Calculated properties

| crystal | symmetry | system | theory | result |
|---|---|---|---|---|
| Cu₂CdIn₂Se₅ | #8 | (001) biaxial strain, ε∥ = +1.6%, ε⊥ = 0 | HSE06 | computed lowest direct bandgap 0.573 eV; E_strain 4.837 meV per atom; mean biaxial stress (tension positive) 1.823 GPa |
| LuPd₃Au | #2 | - | HSE06 | computed energy gap 0.00 eV |
| Sr₂ZnGeN | #11 | - | HSE12s | cell volume per atom 23.5 A^3/atom |
| RhPdNi₂Si₂ | #99 | keeping the RhPdNi₂Ge₂ lattice | SCAN | computed energy gap 0.00 eV |